Calculated properties

| formula | space group | system | experiment | theory | remark | net magnetic moment μ [Bohr magnetons per atom] |
|---|---|---|---|---|---|---|
| rhombohedral IrCo | #166 | - | - | LDA | - | 0.00 |
| Pb₂HfRuO₆ (lead hafnium ruthenium oxide) | I4mm, no. 107 | - | - | PBE | - | 0.20 |
| tetragonal FeCo<sub>3</sub> | #123 | (001)-plane biaxial strain: +2%, cell clamped out of plane | - | rev-vdW-DF2 | - | 1.83 |
| cubic Fe<sub>3</sub>GaB | #221 | ferromagnetic order | - | PBEsol | - | 0.83 |
| Mn2Fe2Co10NiPd | I4/mmm | - | - | PBE | - | 1.44 |
| tetragonal MnFeNi<sub>6</sub> | #123 | - | - | LDA | - | 1.18 |
| tetragonal BaMnAu₂ | P4/mmm, No. 123 | +1% (110) biaxial strain, out-of-plane dimension fixed | - | PBEsol | - | 1.05 |
| orthorhombic Co<sub>2</sub>Si | #58 | in the Pd<sub>2</sub>Si lattice | - | r2SCAN | - | 0.97 |
| monoclinic InVTe<sub>4</sub> | #11 | ferromagnetic order | - | LDA (VWN) | - | 0.22 |
| Mn3Ga | P21/m | +1% biaxial strain in the (010) plane | unstrained Mn3Ga (D0_22, I4/mmm): saturation moment per atom 0.1 μB | r2SCAN | doubtful: the run may have ended in a false, metastable or unconverged electronic or spin state | 0.00 |
| tetragonal Fe<sub>2</sub>B | #140 | - | saturation moment per atom 1.28 μB (Al2Cu type, bulk magnetic measurements) | LAK | - | 1.56 |
| monoclinic Ba<sub>2</sub>CoGa<sub>3</sub>O<sub>8</sub> | #4 | - | - | r2SCAN | - | 0.00 |
| VC | Fm-3m | on the lattice of TaC | - | SCAN | - | 0.22 |
| VZrC2 | P4/mmm | on the lattice of HfZrC2 | - | LDA | - | 0.00 |
| rhombohedral K<sub>2</sub>ReCl<sub>3</sub>Br<sub>3</sub> | #160 | +3% shear deformation between [0001] and [1-100] | - | HSE06@PBE | - | 0.33 |
| tetragonal MnFe<sub>4</sub> | #139 | - | - | PBE | doubtful | 1.34 |
| CdMn5Te6 | C2/m | - | - | WC | - | 1.67 |
| cubic perovskite CaRuO<sub>3</sub> | - | in the SrRuO<sub>3</sub> lattice | - | PBEsol | - | 0.38 |
| orthorhombic Fe<sub>3</sub>CoPd<sub>4</sub>Ni<sub>4</sub> | #25 | - | - | PBE | - | 1.19 |
| orthorhombic TaMn<sub>3</sub>Zn<sub>4</sub> | #65 | (100) in-plane biaxial strain of +1.5% | - | PBE | - | 0.99 |
| monoclinic CoPt<sub>2</sub>RuSi<sub>4</sub> | #6 | - | - | r2SCAN | - | 0.03 |
| CdMnTe2 | I-42d | - | - | r2SCAN | not the ground state | 1.25 |
| triclinic SrCo<sub>2</sub>As<sub>2</sub>O<sub>8</sub> | #2 | - | - | PBE+U | - | 0.00 |
| half-Heusler MnPdSb | #216 | ferromagnetic order | MnPdSb (C1b, F-43m): saturation moment per atom 1.32 μB | AM05 | - | 1.36 |